Computed values

- amorphous Al2O3 surface bearing 7.2 OH groups per nm², reaction O-H* + SiPh(OMe)3 → O-SiPh(OMe)2* + MeOH (SiPh(OMe)3 = trimethoxy(phenyl)silane), in-plane cell area 2.22 nm²: r²SCAN+rVV10 (remark: not checked against measurements; one patch of a glass that a learned potential made; the slab has a lower form) reaction energy (from the separated reactants to the adsorbed products) -1.60 eV, reaction energy (from the separated reactants to the separated products) -0.79 eV, desorption energy of the gaseous product 0.82 eV
- the aqueous cleavage of the Si-O bond of Si(OH)3-OSiH3 (a cluster model of SiO2) by HCl, 3 further explicit waters, etchant at 1 mol/L, its parts already together, associative path: LC-ωPBE-D3(BJ)/SMD//B3LYP-D4 (remark: this method missed its lab check; the change with temperature is unreliable) log10 of the Eyring rate per bond in s⁻¹ (80 °C, 1 mol/L of preassociated etchant) -1.7
- amorphous HfO2 surface bearing 6.7 OH groups per nm², dichlorobis(cyclopentadienyl)hafnium adsorbed on a full inhibitor layer of aniline (bound by aniline + OH* → C6H6N* + H2O; 4.2 per nm²), in-plane cell area 1.19 nm²: HSE06-D3(BJ)//r²SCAN+rVV10 (remark: not checked against measurements; one patch of a glass that a learned potential made) molecular adsorption energy (negative if bound) -0.79 eV
- wurtzite aluminium nitride, point defect P_{i}, at the global minimum of its migration energy profile: r²SCAN (remark: not checked against measurements) lowest principal value of the elastic dipole (positive if it expands the crystal) (charge -1, Fermi level at the valence band top) 20.7 eV, middle principal value of the elastic dipole (positive if it expands the crystal) (charge -1, Fermi level at the valence band top) 33.1 eV, highest principal value of the elastic dipole (positive if it expands the crystal) (charge -1, Fermi level at the valence band top) 33.8 eV
- volume diffusion of oxygen in copper: r²SCAN (remark: this method missed its lab check) migration barrier of the interstitial O 0.59 eV
- Mo(HCl)(NH2)Cl3* → Mo(NH2)Cl3* + HCl* on the Mo/N-terminated β-Mo2N(001) surface: rev-vdW-DF2 (remark: this method missed its lab check) activation barrier from the adsorbed reactant 0.21 eV
- reduced-density amorphous InGaZnO4 (ρ = 5.24 g cm⁻³), Zn atom (bonded to 4 O at 1.86 to 2.05 Å), pristine, quenched model 4: HSE06 on r²SCAN geometries (remark: such values missed their lab check; a learned potential made the glass) quadrupole coupling C_Q of ⁶⁷Zn -26.6 MHz
- S substituting for Si at the coincidence interface of tetragonal MoSi2(110) with Si-terminated 3C-SiC(111), solute coverage 1 atom per 0.71 nm², 4:9 coincidence cell, 0.1° rotation, SiC strained -2% and -2.3%: r²SCAN (remark: not checked against measurements; an idealized interface, with no sites tried inside the SiC; includes a transfer of charge that parted faces wouldn't have) free-surface segregation energy from a substitutional site in bulk MoSi2 (negative if bound) (solute on the SiC fracture surface) -3.35 eV
- gaseous BaMe, name: methylbarium: CCSD(T)//ωB97X-D3(BJ) (remark: not checked against measurements) vertical ionization energy 4.69 eV, adiabatic ionization energy 4.67 eV, vertical electron affinity 0.84 eV, adiabatic electron affinity 0.87 eV, anion vertical detachment energy 0.86 eV
- Si-C bond breaking by HF2⁻(aq) in SiCN modeled as a Si(NH2)3-CH2SiH3 cluster, explicit solvation by 3 further H2O, 1 mol dm⁻³ etchant, by an associative mechanism: ωB97M-V/SMD//B3LYP-D4 (remark: this method missed its lab check) electronic energy of the reactant complex relative to the separated reactants -53.3 kJ/mol, electronic energy of the first transition state relative to the separated reactants (Si-F forms) -42.4 kJ/mol, electronic energy of the first intermediate relative to the separated reactants (adduct) -105.9 kJ/mol, electronic energy of the second transition state relative to the separated reactants (Si-O forms and H transfer) -22.5 kJ/mol, electronic energy of the second intermediate relative to the separated reactants (adduct) -106.4 kJ/mol, electronic energy of the third transition state relative to the separated reactants (Si-C breaks and H transfer) 14.4 kJ/mol
- zinc-blende Ge0.5Si0.5, point defect Sr_{Si}, each chemical potential set to the energy per atom of the pure element: rev-vdW-DF2 with HSE06 band edges (remark: not converged with the cell's size; not checked against measurements) formation energy with Fermi level in mid gap 2.06 eV, most stable charge with Fermi level in mid gap 0.00 e
- aqueous-phase reaction between SiF(NHSiH3)3 and NH2OH forming SiF(ONH2)(NHSiH3)2 and SiH3(NH2), non-ionized species at 1 mol·L⁻¹ in pure water, solvent not modeled explicitly: ωB97M-V/SMD//B3LYP-D4 (remark: checked against only a few measurements) Gibbs energy of reaction at 25 °C -20.9 kJ/mol, electronic energy of reaction -18.0 kJ/mol
- Fe(PF3)⁻ formation through loss of neutral PF3 in DEA to gaseous Fe(PF3)2: r²SCAN-D4//ωB97X-D3(BJ) (remark: not checked against measurements) thermochemical threshold energy at 0 K 0.45 eV
- hexagonal gallium mononitride, Sn_{Ga}–V_{N}, spin-polarized, total moment 0 μB at charge state +2 and 1 μB at charge state +1: HSE (remark: such energies were too low in their lab check) vertical photoionization energy (electron release from charge +1) 1.46 eV, vertical emission energy if radiative (hole capture at charge +1) 1.75 eV
- amorphous In-Ga-Zn oxide (In:Ga:Zn = 3:1:2), O atom (bonded to 1 In and 2 Ga; 3.11 Å from the defect) at an O vacancy holding one H (charge +1; as H on metal; the missing O was bonded to 1 In, 1 Ga and 2 Zn; nearest metals Zn at 2.0 Å, Zn at 2.0 Å, In at 2.5 Å, Ga at 2.9 Å and Ga at 3.2 Å): r²SCAN (remark: not checked against measurements; a learned potential made the glass; without the cell's charged background, about 0.2 eV higher per unit of positive charge; with the core hole its sign may differ) initial-state O 1s binding-energy shift (relative to its element's mean in the defect-free film) 0.14 eV, initial-state O 1s binding-energy shift (relative to the same atom without the defect) -0.12 eV
- Si(110) covered with hydrogen except at the reacting site, band of the Si-H stretch of SiH bonded to three Si (2 modes per cell) at the reacting site after the step SiH2Cl* → SiH* + HCl(g) (at two bonded surface atoms (Si-SiH2Cl and Si-H)), 1.3 nm² per periodic cell: rev-vdW-DF2 (remark: not checked against measurements; the product may have lower forms) infrared intensity (per cell, field normal to the surface) 10 km/mol
- reactant complex of the gas-phase reaction CoCp(CO) + Si(OH)(NH2)3 → CoH(OSi(NH2)3)Cp(CO), triplet; second reactant: a molecular model of a silanol on nitride; surface modeled: silicon nitride: r²SCAN-D4//ωB97X-D3(BJ) (remark: not checked against measurements) enthalpy at 298 K relative to the separated reactants -67.3 kJ/mol
- aqueous cleavage of the Si-O bond of Si(OH)2-O in the ring Si(OH)2O(Si(OH)2O) (a cluster model of strained SiO2) by F⁻, explicit solvation by 3 further H2O, 1 mol dm⁻³ etchant, by an associative mechanism: ωB97M-V/SMD//B3LYP-D4 (remark: this method missed its lab check) gas-phase electronic part of the Gibbs energy barrier at 25 °C -151.2 kJ/mol, continuum solvation part of the Gibbs energy barrier at 25 °C 91.3 kJ/mol, zero-point part of the Gibbs energy barrier at 25 °C 16.5 kJ/mol, thermal enthalpy part of the Gibbs energy barrier at 25 °C -6.9 kJ/mol, entropic (-TΔS) part of the Gibbs energy barrier at 25 °C 70.4 kJ/mol
- the gas-phase dissociative electron attachment e⁻ + AlH2(OEt) → AlH(OEt)⁻ + H: B2GP-PLYP-D3(BJ)//ωB97X-D3(BJ) (remark: not checked against measurements) thermochemical threshold energy at 0 K 2.47 eV
- gas-phase reaction [Ga(OMe)3]2 → 2 Ga(OMe)3: a collision-limit estimate on ωB97M(2)//PBE0-D3(BJ) (remark: not checked against measurements) log10 of an upper bound on the high-pressure rate constant in s⁻¹ (200 °C) -2.6, log10 of an upper bound on the high-pressure rate constant in s⁻¹ (300 °C) 1.3, log10 of an upper bound on the high-pressure rate constant in s⁻¹ (400 °C) 4.0
- amorphous SiO2 slab bearing 4.1 OH per square nanometer of surface, gain peak (mostly the antisymmetric deformation of CH3 bonded to N; the lower in wavenumber of 2 such) in the infrared difference spectrum (after less before, reacting groups only, field normal to the surface, 20 cm-1 line width) of the step O-H* + SiMe2(NMe2)2 → O-SiMe(NMe2)2* + CH4, 1.5 nm² per periodic cell: r²SCAN+rVV10 (remark: such values missed their lab check in r2SCAN+rVV10; one small patch, and a learned potential made the glass; the product may have lower forms) harmonic wavenumber 1477 cm-1
- scandium trialuminide in Pm-3m, no. 221, freestanding 0.46-nm-diameter nanowire oriented along the [111] direction, 7 atoms/cell, cell formula Al5Sc2: PBEsol on rescaled r²SCAN geometries (remark: this method missed its lab check on elements' work functions; partly reconstructed from the ideal cut) work function 3.56 eV
- Ge–N bond cleavage in Ge(OH)3-NH2 (a cluster model of an oxidized germanium nitride surface) by H3PO4 in aqueous solution, explicit solvation by 3 further H2O, 1 mol dm⁻³ etchant, by an associative mechanism: LC-ωPBE-D3(BJ)/SMD//B3LYP-D4 (remark: this method missed its lab check; the change with temperature is unreliable) log10 of the Eyring rate per bond in s⁻¹ (80 °C, 1 mol/L of etchant) 6.2, log10 of the Eyring rate per bond in s⁻¹ (160 °C, 1 mol/L of etchant) 7.5
- Be and Ge co-doped wurtzite AlN (25% and 25% of cation sites, respectively), zero stress, one Al24Be12Ge12N48 special quasirandom structure (SQS): r²SCAN+rVV10 mean Born effective charge of Al (perpendicular to c) 2.58 e, mean Born effective charge of Al (along c) 2.71 e, mean Born effective charge of Be (perpendicular to c) 1.80 e, mean Born effective charge of Be (along c) 1.86 e, mean Born effective charge of Ge (perpendicular to c) 3.02 e, mean Born effective charge of Ge (along c) 3.26 e